DFT results

[rev-vdW-DF2] PtHfGe2 (space group Pmn2_1, No. 31), (100) slab, 5.8 Å film: WF = 4.6 eV
[vdW-DF-C09] Al2Mg (space group P-3m1, No. 164), (11-20) slab, 7.4 Å film: WF = 3.4 eV
[DFT (LDA)] Fe2Co (space group Cmmm, No. 65), (010) slab, 17.6 Å film: WF = 5.2 eV
[DFT-PBE] orthorhombic Mo2C, (010) slab, 6.1 Å film: WF = 4.2 eV; vs measured: Mo2C (phase not stated): work function = 4.74 eV
[DFT-PBEsol] NiFeB (space group Fmmm, No. 69), (110) slab, 3.6 Å film: WF = 4.6 eV
[DFT-PBE] NiCoFe2 (space group Cmcm, No. 63), (001) slab, 6.2 Å film: WF = 4.8 eV
[vdW-DF-cx] ordered RuP0.5As0.5 (space group Pmc2_1, No. 26), (010) slab, 6.5 Å film: WF = 4.0 eV
[DFT-r2SCAN] InS (space group Pnnm, No. 58), (010) slab, 10.7 Å film: WF = 4.4 eV
[DFT (LDA)] ZnMnSe2 (space group P-3m1, No. 164), (10-10) slab, 9.8 Å film: WF = 5.0 eV
[WC] TaP (space group I41md), (110) surface, 8.2 Å film: WF = 4.2 eV
[DFT-PBE] Fe2CoAu (space group Pmmm), (110) surface, 8.7 Å film: WF = 4.8 eV
[DFT-PBEsol] Hf2V2CN3 (space group C2/m), (010) surface, 6.1 Å film: WF = 3.7 eV